Simulation summary

With SG4, we obtain for the Au-Al compound Au<sub>2</sub>Al (C2/m) (remark: doubtful: it relaxed to a cell whose proportions differ from the given one's by over 8%) a volume of 16.5 Å³/atom. Calculations on the lanthanum scandium indium oxide LaScIn<sub>2</sub>O<sub>6</sub> (R-3) (+0.8% axial strain in the [11-20] direction) with r2SCAN+rVV10 yield a computed smallest direct gap of 3.397 eV. Calculations on La<sub>2</sub>Se<sub>2</sub>HF (P-6m2) with SevenNet-l3i5 (machine-learned potential) yield a volume of 20.6 Å³/atom. With HSE06, we obtain for the magnesium cadmium oxide MgCd<sub>4</sub>O<sub>5</sub> (I4/m) (under biaxial strain of -1% in the (100) plane) a lattice constant c of 4.574 Å, a density of 7.513 g/cm³, a mean distance to the nearest neighbour of 2.216 Å, a shortest distance from O to its first shell of neighbours of 2.141 Å, a longest distance from O to its first shell of neighbours of 2.504 Å and a strain normal to the (100) plane of 1.079 %. Calculations on AlNH2 (Cm) (on the lattice of GaNH2) with RS-DDH yield a computed smallest direct gap of 6.774 eV. With PET-OMat-S (machine-learned potential), we obtain for Sr<sub>9</sub>PN<sub>5</sub> (Cm) a bulk modulus of 39 GPa. With optB88-vdW, we obtain for CaBi2ZrO6 (R-3) a mean electron mass of 0.59 m_e. Calculations on the cesium zinc hydride Cs<sub>2</sub>ZnH<sub>4</sub> (I4/mmm) with PBEsol yield a volume of 17.4 Å³/atom. Calculations on Nb<sub>3</sub>SeS<sub>8</sub> (C2/m) with r2SCAN+D3(BJ) yield a mean distance from Se to its 2 nearest neighbours of 2.431 Å and a mean distance from Nb to its 2 nearest neighbours of 2.444 Å. With HISS, we obtain for Cs2MoCl5 (P4/mmm) (remark: not the ground state) a lowest optical phonon at the zone centre (negative if imaginary) of 41.24 cm⁻¹. With optB86b-vdW, we obtain for the Mg-Hf-Ga compound MgHfGa<sub>6</sub> (P4/mmm) a volume of 17.2 Å³/atom. With r2SCAN, we obtain for NbMo (Cmmm) a phonon-limited resistivity at 300 K of 5.3 μΩ cm. With PBEsol, we obtain for the Mo-Co-Pt-Ni compound Mo<sub>2</sub>Co<sub>2</sub>PtNi (P4/mmm) (constrained to the Fe<sub>2</sub>Co<sub>2</sub>PtNi lattice) a density of states within about 0.2 eV of the Fermi level of 1.007 states/eV per atom. Calculations on Sc2GaN3 (C2/m) with HSE06 yield a computed smallest direct gap of 2.180 eV. Calculations on the potassium gallium selenide KGaSe<sub>2</sub> (C2/c) with r2SCAN yield an energy of formation of -1.10 eV/atom. With r2SCAN+rVV10, we obtain for PtHf<sub>3</sub>S<sub>3</sub>Se<sub>5</sub> (P3m1) (under biaxial strain of +1% in the (0001) plane) a computed smallest direct gap of 1.216 eV. Calculations on GaSb<sub>3</sub>Se<sub>4</sub>Te<sub>2</sub> (R3m) (under biaxial strain of +0.8% in the (0001) plane) with BEEF-vdW yield a volume of 30.3 Å³/atom. With PET-MAD-S 1.6 (machine-learned potential), we obtain for MoWSiN (Pmm2) a shear modulus (Hill average) of 116.6 GPa, a Young's modulus (Hill average) of 302.6 GPa, a Poisson's ratio (Hill average) of 0.298, a longitudinal speed of sound in a polycrystal of 6.222 km/s, a transverse speed of sound in a polycrystal of 3.337 km/s and an elastic Debye temperature of 474.7 K. Calculations on the Ti-V-Pt compound Ti<sub>2</sub>VPt (P4/mmm) with PBEsol yield an elastic Debye temperature of 361.8 K. Calculations on GaV<sub>4</sub>SiC<sub>2</sub> (P-6m2) with r2SCAN (remark: without LO-TO splitting) yield a top optical phonon of 682 cm-1. Calculations on PbSnMg<sub>6</sub>NF (F-43m) with PBEsol yield an energy of formation of -0.72 eV/atom. Calculations on YAP (AlYO<sub>3</sub>) (under biaxial strain of -2.4% in the (001) plane, other dimensions fixed) with r2SCAN yield a static permittivity of 15.3. Experimentally, unstrained AlYO3 (Pnma) has a static permittivity of 15.7 (at 10 GHz). With PBEsol+DMFT, we obtain for the tungsten molybdenum sulfide W<sub>2</sub>MoS<sub>6</sub> (Cm) (under biaxial strain of -1.2% in the (001) plane) a largest lasting moment of a d shell in the paramagnet of 0.000 μB and a largest instantaneous moment of a d shell of 1.718 μB. Calculations on InGa3As3N (Pm) with r2SCAN yield a shortest distance from N to its first shell of neighbours of 1.968 Å and a longest distance from N to its first shell of neighbours of 1.968 Å.